Computed values

We ran r2SCAN+rVV10 on polar o-HfO₂ with 6.25% of the cations replaced by Gd and 1.56% of the O sites left vacant as compensation ((001) film, εxx = εyy = -3%, single SQS cell (Hf₃₀Gd₂O₆₃)) and found that its mean atomic charge of Gd from Bader analysis is 2.19 e, its mean atomic charge of Hf from Bader analysis is 2.72 e and its mean atomic charge of O from Bader analysis is -1.36 e.
We ran r2SCAN + Boltzmann transport with a constant mean free path on LuPd₂Si (Pnma) (r²SCAN geometry, cell setting with c < b < a) (remark: this method missed its lab check; the bands' parts of the mean Hall coefficient nearly cancel, so unequal scattering could change even its sign; so anisotropic that a polycrystal's value can lie far from the mean) and found that its effective carrier density derived from the magnitude of the averaged Hall coefficient at 295 K is 1.35 ×10²² cm⁻³ and its μH/λ at 295 K (mean free path λ in nm) is 1.61 cm²/Vs.
When a two-Si-backed N dangling-bond trap near the Si₄O₅N₂-on-Si(001) interface (4.6 Å into the amorphous Si4O5N2 from interface 2, total charge 0, reaction: N-H → bare N + H on a nearby anion) is calculated with r2SCAN + transition-state theory with a kT/h prefactor (remark: one path at one site in one model; not checked against measurements), the log10(kf/s⁻¹) with zero-point energy correction at 125 °C is -19.8, the log10(kf/s⁻¹) with zero-point energy correction at 400 °C is -6.2, the log10 kr (s⁻¹, ZPE-corrected, T = 125 °C) is 7.8 and the log10 kr (s⁻¹, ZPE-corrected, T = 400 °C) is 10.1.
When a free-standing rutile (P42/mnm) TiO₂(110) slab with 4 cation layers (2×1 supercell, 2 HCl adsorbed on each surface per 38 Å² cell) is calculated with r2SCAN+rVV10 (remark: not checked against measurements; these methods wrongly put other TiO2 phases below rutile), the 0 K formation energy E_f relative to bulk rutile (P42/mnm) and HCl(g) is -25.8 meV per cation.
When the step CH₃OH* + F* → CH₃O* + HF* on Mo(110) with a preadsorbed F coverage of 10.7 nm⁻² (surface cell area 1.12 nm²) is calculated with r2SCAN+rVV10//rev-vdW-DF2 (remark: the same calculation in rev-vdW-DF2 missed its lab check on clean surfaces' barriers; an adsorbed state may be short-lived; the layer has a lower arrangement that the search missed), the activation energy of the reverse reaction from the separately adsorbed products is 0.50 eV.
When a short-circuited IrO₂(101)/AlN(0001)/IrO₂(101) capacitor with a wurtzite film and O-terminated electrodes (8 cation planes thick, rutile IrO2 strained to fit the film, single domain, polarized from bottom to top, with one N moved from the film's outermost layer into the electrode at the top interface, one per 50 Å², neutral cell) is calculated with PBEsol with a finer k-mesh on r2SCAN+rVV10 geometries (remark: not checked against measurements; an electrode reconstructed; the vacancy moved or changed its form; the defect is spread over several sites), the N transfer energy from the film into the electrode is -0.66 eV.
We ran spin-polarized r2SCAN+rVV10 on geometries relaxed without spin on a shorted capacitor of tetragonal (P4mm) PbZr0.5Ti0.5O3 (001) between Pt(001) electrodes (17 cation planes thick, ending in (Zr,Ti)O2, ordered alloy, fcc Pt strained to fit the film, abrupt single-domain model) (remark: the same calculation in r2SCAN+rVV10 missed its lab check; includes any change in the interface's bonding) and found that its change in the interfacial barrier EC − EF on ferroelectric switching (P away from minus toward the electrode) is 0.42 eV.
When the reaction AsH3(g) → AsH2* + H* (dissociative adsorption) at the two atoms of one dimer (bare Si and bare Si) on clean Si(001)-2×1 having a lone tin atom in the subsurface position just under the site (2.36 nm² surface cell) is calculated with r2SCAN+rVV10, the ZPE(TS) − ZPE(separated reactants) is -0.01 eV and the ZPE correction to the reaction energy, separated reactants → product is 0.07 eV.
We ran ωB97M-V//ωB97X-D3(BJ) on F atom elimination from C₂F₃Cl upon gas-phase electron capture to leave the CFClCF⁻ anion (parent molecule: chlorotrifluoroethylene) (remark: not checked against measurements) and found that its thermochemical threshold at 0 K is 2.92 eV.
When the gas-phase reaction Os(CO)5 → Os(CO)4 + CO is calculated with PBE0-D3(BJ) (remark: this method missed its lab check), the enthalpy of bond dissociation at 298 K is 194.2 kJ/mol and the reaction entropy ΔSr (298 K, 1 bar) is 158 J/(mol K).
We ran r2SCAN with HSE06 band edges on interstitial Ti in InAl7N8 (Cm) (an ordered alloy, with chemical potentials relative to the elements of -3.77 eV for Ti) (remark: a lower state may be missing; not checked against measurements) and found that its defect formation energy of the +2 charge state for EF at the valence band edge is 2.78 eV and its defect formation energy of the +1 charge state for EF at the valence band edge is 6.50 eV.
When the reaction Ru(EtCp)(dmpd) → C14H19Ru* + H* (by C-H scission; Ru(EtCp)(dmpd) = (2,4-dimethylpentadienyl)(ethylcyclopentadienyl)ruthenium) on Cu2O(100) with 5.6 bridging OH per nm² (a model of copper's native oxide) (1.43 nm² cell) is calculated with HSE06-D3(BJ)//r2SCAN+rVV10 (remark: not checked against measurements), the ΔEr for forming the adsorbed products from the non-interacting reactants is 0.03 eV.
We ran HSE06 on r2SCAN geometries on the nearest metal to an H on metal at an O vacancy holding two H (charge 0) in amorphous In-Ga-O with In:Ga = 1:1 (remark: such values missed their lab check; a learned potential made the glass; some sites include a lasting rearrangement of the glass) and found that its arithmetic mean of the unsigned ⁷¹Ga quadrupole couplings C_Q (eQV_zz/h) at 6 such gallium sites is 20.6 MHz, its minimum absolute ⁷¹Ga quadrupolar coupling constant C_Q among 6 sites where that atom is Ga is 12.7 MHz, its magnitude of the strongest ⁷¹Ga NMR quadrupolar coupling C_Q among 6 such Ga sites is 31.9 MHz and its 1σ spread of the ⁷¹Ga NQCC (C_Q, absolute value) across 6 Ga-occupied sites is 6.6 MHz.
When AlMe2Cl adsorbed on GaN(0001), with NH2 on three in four of the top Ga atoms and NH3 on the rest (adsorbed as the whole molecule, 0.95 per square nanometre) is calculated with r2SCAN+rVV10 (remark: not checked against measurements; the slab has an unscreened polarization field; counts from the monomer, though the vapour can be largely dimers), the binding energy to the surface (negative if bound) is -1.40 eV.
When the reaction O-H* + ZrCp(NMe2)3 → O-Zr(C5H5)(NMe2)2* + HNMe2 (first ligand exchange) on hydroxylated m-ZrO₂(001), OH_br density = 7.5 nm⁻² (br = bridging) (1.07 nm² surface cell) is calculated with RPBE//r2SCAN+rVV10 (remark: not checked against measurements; includes a rearrangement after desorption), the desorption energy of the gas-phase product is -1.41 eV.
We ran DFT-r2SCAN on an extra Mo atom in amorphous HfAl2O5 (charge 0, mean over cells) (remark: a learned potential made the glass; a saddle is unconfirmed) and found that its Bader charge of Mo at the highest-energy point of the migration path is 0.42 e, its total spin magnetic moment at the top of the migration barrier is 1 μB, its nearest-neighbor distance of Mo at the transition state of migration is 2.04 Å and its elastic strain energy of the glass network at the migration transition state is 4.02 eV.
We ran HSE06 ΔSCF on r2SCAN geometries on an In atom (neighbours O at 2.15, 2.16, 2.18, 2.22 and 2.61 Å; H at 1.90 Å; nearest metal In at 3.06 Å; 1.9 Å from the defect) at an O vacancy holding one H (charge +1; as H on metal; the missing O was bonded to 3 In; nearest metals In at 2.1 Å, In at 2.3 Å, In at 2.4 Å, In at 2.9 Å and Zn at 3.2 Å) in amorphous mixed oxide of indium, gallium and zinc in the atomic proportions 10:1:1 (remark: not checked against measurements; a learned potential made the glass; without the cell's charged background, about 0.2 eV higher per unit of positive charge) and found that its In 3d XPS binding energy shift vs. the mean over In atoms in the defect-free film is 0.62 eV.
When a Pd_Si center in Si (M_tot = 0 μ_B at q = +2, M_tot = 1 μ_B at q = +1) is calculated with DFT-HSE06 (remark: such energies were too low in their lab check), the Eem for electron capture at q = +2 (vertical, if radiative) is 0.96 eV and the vertical photoionisation energy for hole release from charge state +2 is 0.18 eV.
We ran LAK on r2SCAN geometries on an In atom (neighbours O at 2.08, 2.11, 2.16, 2.18 and 2.23 Å; nearest metal In at 3.30 Å; 2.34 Å from the defect) at an O vacancy (charge +1; the missing O was bonded to 4 In; nearest metals In at 2.2 Å, In at 2.3 Å, In at 2.4 Å, In at 2.5 Å and In at 3.2 Å) in amorphous mixed oxide of indium, gallium and zinc in the atomic proportions 4:2:3 (remark: not checked against measurements; a learned potential made the glass; it may ionize in a larger cell; the isotropic part lacks core polarization; this form is never the stable one in HSE06) and found that its isotropic hyperfine constant A_iso of ¹¹⁵In is 386 MHz, its smallest-magnitude principal value of the ¹¹⁵In hyperfine tensor is 373 MHz, its ¹¹⁵In A-tensor principal value (middle by absolute value) is 374 MHz and its principal hyperfine parameter Aii of ¹¹⁵In (largest in magnitude) is 412 MHz.
When one CO2 molecule in H-free amorphous silicon oxycarbide with 9 at.% C (Si₄₂C₁₀O₆₄ model) (in the limiting constriction of one cell, whose centre lies 2.83 Å from the nearest atom of the undistorted network, shortest contact 2.84 Å for C···O) is calculated with r2SCAN on r2SCAN+rVV10 geometries (remark: not checked against measurements; the glass is a bond-switching model; for the intact gas, which may also react with the glass; one of the path's saddles is unconfirmed, so the barrier may be too low), the permeation activation energy EP (maximum along the most favorable pathway through the glass, measured from the free gas) is -0.04 eV and the activation energy for diffusion, from the most stable site to the top of the easiest path through the glass is 0.10 eV.
When a freestanding (111) thin film (t = 0.67 nm) of Ir (Fm-3m) (number of atomic layers N = 3) is calculated with PBEsol + non-self-consistent spin-orbit coupling on rescaled r2SCAN geometries, the DOS at EF is 1.41 states/(eV atom).
We ran TASK on a Si dangling bond (backed by three Si, a model of the Pb1 centre) near the interface of SiO₂ on a Si(001) substrate (in the silicon, 0.7 Å away from interface 2) (remark: one site in one model; one charge is only metastable; the same calculation in HSE06 failed its lab check) and found that its (+1/0) charge transition level above the Si VBM is -0.48 eV.
We ran LC-ωPBE-D3(BJ)/SMD//B3LYP-D4 on the aqueous cleavage of the Si-O bond of SiF2-O in the ring SiF2O(SiH2O)2 (a cluster model of strained SiO2) by water (helped by H3PO4) (with 3 extra explicit water molecules and 1 M etchant, via an associative route) (remark: this method missed its lab check; in ωB97M-V/SMD it lies below a neighboring minimum, so is no barrier from that side) and found that its free energy of the hydrogen-transfer transition state TS2 with respect to the isolated reactants at 25 °C is 24.3 kJ/mol and its ΔG‡ for Si-O cleavage with H transfer via TS3 measured from the separated reactants at 25 °C is 27.4 kJ/mol.
When gaseous CH3SCH2 is calculated with ωB97M-V//ωB97X-D3(BJ) (remark: not checked against measurements), the adiabatic electron affinity EA_ad (anion undergoes rearrangement) is 2.24 eV.